Calculated properties

| formula | system | theory | remark | mean anion displacement relative to the cations [Å] | effective charge of an anion over its travel [e] |
|---|---|---|---|---|---|
| polar o-HfO$_{2}$ with 3.12% of the cations replaced by Ba and 1.56% of the O sites left vacant as compensation | (001) film at +1% biaxial strain, one quasi-random Hf31BaO63 cell, uniform polarization reversal with oxygen crossing the cation planes, through Pbcm | r2SCAN+rVV10 | - | 0.684 | -2.08 |
| polar o-ZrO$_{2}$ with 6.25% of the cations replaced by Er and 1.56% of the O sites left vacant as compensation | stress-free, one quasi-random Zr30Er2O63 cell, uniform polarization reversal with oxygen crossing the cation planes, through Pbcm | r2SCAN+rVV10 | - | 0.718 | -2.01 |
| polar orthorhombic (Pca21) ZrO2 with Al on 6.25% of the cation sites and compensating vacancies on 1.56% of the O sites | (111) film at 0% biaxial strain, one quasi-random Zr30Al2O63 cell, uniform polarization reversal with the polar and spacer layers swapping roles | r2SCAN+rVV10 | - | 0.421 | -1.97 |
| wurtzite ZnO with Sr on 8.33% of the cation sites | stress-free, one quasi-random Zn44Sr4O48 cell, uniform polarization reversal through the layered hexagonal structure | r2SCAN+rVV10 | - | 1.228 | -2.00 |
| Cd-substituted wurtzite ZnO (16.7% cation-site substitution) | stress-free, one quasi-random Zn40Cd8O48 cell, uniform polarization reversal through the layered hexagonal structure | r2SCAN+rVV10 | - | 1.251 | -2.00 |
| noncentrosymmetric orthorhombic Pca2₁ polymorph of HfO$_{2}$ | (001) film at +2% biaxial strain, uniform polarization reversal with oxygen crossing the cation planes, through Pbcm | r2SCAN+rVV10 | - | 0.717 | -2.10 |
| polar orthorhombic (Pca21) HfO2 with W on 12.5% of the cation sites and compensating vacancies on 6.25% of the cation sites | stress-free, one quasi-random Hf26W4O64 cell, uniform polarization reversal with the polar and spacer layers swapping roles | r2SCAN+rVV10 | - | 0.480 | -1.86 |
| polar o-Hf$_{0.5}$Zr$_{0.5}$O$_{2}$ with 6.25% of the cations replaced by Al and 1.56% of the O sites left vacant as compensation | (111) film at +1% biaxial strain, one quasi-random Hf15Zr15Al2O63 cell, uniform polarization reversal through the tetragonal structure | r2SCAN+rVV10 | the tetragonal structure is distorted | 0.446 | -1.95 |
| polar o-Hf$_{0.5}$Zr$_{0.5}$O$_{2}$ with 6.25% of the cations replaced by Ga and 1.56% of the O sites left vacant as compensation | (111) film at 0% biaxial strain, one quasi-random Hf15Zr15Ga2O63 cell, uniform polarization reversal with oxygen crossing the cation planes, through Pbcm | r2SCAN+rVV10 | - | 0.745 | -2.02 |
| polar Pca2₁ phase of ZrO$_{2}$ with 6.25 cat.% Si | (111) film at -1% biaxial strain, one quasi-random Zr30Si2O64 cell, uniform polarization reversal with oxygen crossing the cation planes, through Pbcm | r2SCAN+rVV10 | - | 0.819 | -2.02 |
| polar orthorhombic (Pca21) Hf0.5Zr0.5O2 with Si on 6.25% of the cation sites | (001) film at -2% biaxial strain, one quasi-random Hf15Zr15Si2O64 cell, uniform polarization reversal through the tetragonal structure | r2SCAN+rVV10 | - | 0.508 | -2.01 |
| polar o-Hf$_{0.5}$Zr$_{0.5}$O$_{2}$ with 6.25% of the cations replaced by Y and 1.56% of the O sites left vacant as compensation | stress-free, one quasi-random Hf15Zr15Y2O63 cell, uniform polarization reversal with oxygen crossing the cation planes, through Pbcm | r2SCAN+rVV10 | - | 0.706 | -2.02 |
| polar orthorhombic (Pca21) HfO2 with Nd on 12.5% of the cation sites and compensating vacancies on 3.12% of the O sites | stress-free, one quasi-random Hf28Nd4O62 cell, uniform polarization reversal with oxygen crossing the cation planes, through Pbcm | r2SCAN+rVV10 | the polar phase is strongly distorted; includes an atom's hop to another site | 0.828 | -2.00 |
| Ta/N co-substituted polar orthorhombic ZrO$_{2}$, Ta at 12.5% of the cation sublattice and N at 6.25% of the anion sublattice | stress-free, one quasi-random Zr28Ta4O60N4 cell, uniform polarization reversal with oxygen crossing the cation planes, through Pbcm | r2SCAN+rVV10 | - | 0.685 | -2.01 |
| polar Pca2₁ phase of ZrO$_{2}$ with 6.25 cat.% Ti | (001) film at +2% biaxial strain, one quasi-random Zr30Ti2O64 cell, uniform polarization reversal with the polar and spacer layers swapping roles | r2SCAN+rVV10 | - | 0.475 | -1.88 |
| polar orthorhombic (Pca21) ZrO2 with Mg on 3.12% of the cation sites and compensating vacancies on 1.56% of the O sites | (001) film at -3% biaxial strain, one quasi-random Zr31MgO63 cell, uniform polarization reversal with the polar and spacer layers swapping roles | r2SCAN+rVV10 | - | 0.589 | -2.08 |